r²SCAN on HSE06 geometries run on α-Al2O3 (R-3c), As on Al's site, charge -3, spin 1/2, about C1 symmetry, nucleus: O with 4 Al at 1.83 to 2.00 Å, 2.89 Å from the atom with the most spin (remark: this charge is never the stable one) finished: e²qQ/h for ¹⁷O = 2.10 MHz, spin density integrated over the atom's Voronoi cell = 0.066 electrons
HSE run on zircon-type hafnium silicate, H-H pair (H_i–H_i), charge -1, spin 1/2, about C2 symmetry, nucleus: O with 1 Si at 1.64 Å and 2 Hf at 2.12 to 2.31 Å, 1.98 Å from the atom with the most spin, mean of 2 alike (remark: this charge is never the stable one; the sign means little, as η is near 1) finished: e²qQ/h for ¹⁷O = -2.87 MHz, ηQ = 0.92